DFT results

formula, symmetry, system, theory, remark, result
SH on Te's site in free-standing monolayer 2H-MoTe2, -, -, rev-vdW-DF2, such values missed their lab check, (+/0) level relative to the valence band maximum 0.76 eV; (+/0) level's depth below the conduction band minimum 0.34 eV; ε(+1/0) vs. vacuum -4.32 eV; (0/-) level relative to the valence band maximum 1.31 eV; (0/-) level's depth below the conduction band minimum -0.20 eV; ε(0/-1) vs. vacuum -3.77 eV
reaction Al(C2H5)2(Cp)* → Al(C2H5)2* + (Cp)* on Al-terminated RuAl(100), -, -, harmonic transition-state theory on RPBE//rev-vdW-DF2, -, base-10 logarithm of the forward reaction rate constant in s⁻¹ at 200 °C 9.2; base-10 logarithm of the forward reaction rate constant in s⁻¹ at 300 °C 9.9; base-10 logarithm of the forward reaction rate constant in s⁻¹ at 400 °C 10.5; log10 of the reverse reaction rate per site in s⁻¹ at unit coverages and 300 °C 7.0; log10 of the reactive uptake coefficient per gas-surface collision at T = 300 °C -8.1
amorphous SiO2 with 4.1 OH per nm², -, "reaction O-[C5H15N2Si]* + MoO2Cl2 → O-MoOCl2(O[C5H15N2Si])* at a full inhibitor layer of tris(dimethylamino)(methyl)silane (bound by SiMe(NMe2)3 + H* → SiC5H15N2* + C2H7N; 1.4 per nm²), 1.45 nm² cell, gas at 10 Pa", transition-state theory on optB88-vdW//r²SCAN+rVV10, "not checked against measurements; a higher saddle may lie on the way; an unconfirmed saddle; one patch of a glass that a learned potential made; other bonds change too; the product can fall back, so it assumes a further step that takes 1 s; the slab has a lower form; with estimated vibrations", "base-10 logarithm of the per-site net rate in s⁻¹ at 250 °C, assuming no competing reactions -4.4; base-10 logarithm of the per-site net rate in s⁻¹ at 400 °C, assuming no competing reactions -6.7; base-10 logarithm of the per-site net rate in s⁻¹ at 550 °C, assuming no competing reactions -8.1"
neutral Rh atom interacting with a neutral Bi atom in vacuum, -, "energies in the center-of-mass system, collision at zero impact parameter, lowest state found", scalar-relativistic Hartree-Fock, "not checked against measurements; lacks spin-orbit coupling, which matters here", closest-approach distance at 1 eV 2.301 Å; closest-approach distance at 3 eV 2.109 Å; closest-approach distance at 10 eV 1.836 Å; closest-approach distance at 30 eV 1.577 Å; closest-approach distance at 100 eV 1.283 Å
layer of adsorbed CHC on Si/Ti-terminated C54-phase TiSi2(131) (lattice parameters a < b < c), -, slab cell with a surface area of 1.11 nm², optB88-vdW//rev-vdW-DF2, not checked against measurements; the surface itself rearranges, "E_form per adsorbate (mean, 6.3 nm⁻², reference states CH4(g), H2(g)) 2.99 eV; E_form per adsorbate (mean, 8.1 nm⁻², reference states CH4(g), H2(g)) 3.20 eV; E_form per adsorbate (mean, 9.0 nm⁻², reference states CH4(g), H2(g)) 3.34 eV"
"polar orthorhombic (Pca21) Hf0.5Zr0.5O2 with Al on 6.25% of the cation sites, compensating vacancies on 1.56% of the O sites and uncompensated vacancies on 3.12% of the O sites", -, "stress-free, one quasi-random Hf15Zr15Al2O61 cell", r²SCAN+rVV10, -, Al effective coordination number 5.0; average bond length of Al 1.905 Å; Hf effective coordination number 6.4; average bond length of Hf 2.125 Å; Zr effective coordination number 6.4; average bond length of Zr 2.137 Å
CdS, #186, "four-layer cubic inclusion on (0001), both boundaries taken together", PBEsol on r²SCAN geometries, -, "−eΔφ across the fault, going toward the cation face (φ = electrostatic potential) -0.136 eV"
TMA on Si(111) whose top Si atoms each carry one Cl, -, "coverage 0.87 per nm², reacted: split into AlC2H6Cl (with Cl from the surface, unbound) and CH3 (on Si), 1 Al-C bond opened", RPBE-D3//r²SCAN+rVV10, "not checked against measurements; counts from the monomer, though the vapour can be largely dimers; other products may be lower", reactive adsorption energy relative to the gas-phase molecule (negative = exothermic) -1.37 eV
"(Ca, Zr)-codoped w-AlN with Ca on 16.7% and Zr on 16.7% of cation sites", -, "film orientation (0001), -1% biaxial strain, Al32Ca8Zr8N48 simulation cell, one quasi-random structure", r²SCAN+rVV10, not checked against measurements, a-axis lattice constant 3.273 Å; lattice constant c 5.200 Å
fcc Ir Σ11 (113)[1-10] symmetric tilt GB with Zn at the boundary, -, solute concentration per unit boundary area: 1.17 nm⁻², PBEsol, the same calculation in r2SCAN missed its lab check, "impurity segregation energy at its preferred segregation site, relative to its preferred site in bulk iridium (negative if bound) -0.26 eV"
InGaZnO4, P2/m, "W on In's site, Ga and Zn ordered in rows, charge +3, on the In site with 6 O at 2.15 to 2.21 Å, atom: W with 6 O at 1.87 to 2.04 Å, part of the defect", r²SCAN ΔSCF, "such values missed their lab check, which had only other elements; less sure, as charge may have moved towards the hole", W 4f XPS chemical shift vs. W on the Ga site (q = +3) -0.37 eV; final-state contribution to the W 4f core-level shift relative to W on the Ga site in charge state +3 -0.19 eV
amorphous In-Zn oxide (In:Zn = 5:1), -, "O atom (bonded to 4 In; 2.95 Å from the defect) at interstitial H (charge +1; as a hydroxyl; nearest metals In at 2.6 Å, In at 2.7 Å, In at 2.9 Å, In at 3.0 Å and In at 3.2 Å)", r²SCAN, such values missed their lab check; a learned potential made the glass, ¹⁷O quadrupole coupling C_Q (eQV_zz/h) 2.97 MHz; electric field gradient asymmetry parameter 0.32
Mg on In's site with added H near the interface of amorphous Al2O3 on amorphous In3GaZn2O8, -, 2.4 Å into the amorphous In3GaZn2O8 from interface 1, r²SCAN, one site in one model; one charge is only metastable; the same calculation in HSE06 missed its lab check, (0/-2) charge transition level above the a-In3GaZn2O8 VBM 2.98 eV
solid Ir(cod)(C5H6B) (C5H6B has SMILES B1C=CC=C[CH-]1), -, "hypothetical P21/c molecular crystal with the packing of its Rh counterpart, primitive cell with Z = 4, disorder represented by an ordered model", r²SCAN+rVV10//rev-vdW-DF2, the same calculation in rev-vdW-DF2 missed its lab check on differences between like compounds, "electronic energy change on sublimation (no vibrational terms) 101.0 kJ mol⁻¹; subl. enthalpy (298 K, ΔE_static − 2RT approximation) 96.1 kJ mol⁻¹"
adlayer of atomic Ni on Ni-terminated δ-Ni2Si(100) (axes b < a < c), -, slab cell with a surface area of 1.05 nm², rev-vdW-DF2, lies above a mixture of thinner and denser layers in rev-vdW-DF2, Φ at 7.6 adsorbates per nm² 4.82 eV; Bader net charge per adsorbed species (mean) at 7.6/nm² -0.15 e; Φ at 11.5 adsorbates per nm² 4.88 eV; Bader net charge per adsorbed species (mean) at 11.5/nm² -0.13 e; Φ at 13.4 adsorbates per nm² 4.96 eV; Bader net charge per adsorbed species (mean) at 13.4/nm² -0.12 e
the gas-phase reaction [InCl2(OEt)]2 → 2 InCl2(OEt), -, -, a collision-limit estimate on r²SCAN-D4//PBE0-D3(BJ), not checked against measurements, log10 of the upper limit to the high-pressure-limit rate constant (s⁻¹) at 200 °C -5.7; log10 of the upper limit to the high-pressure-limit rate constant (s⁻¹) at 300 °C -1.1; log10 of the upper limit to the high-pressure-limit rate constant (s⁻¹) at 400 °C 2.1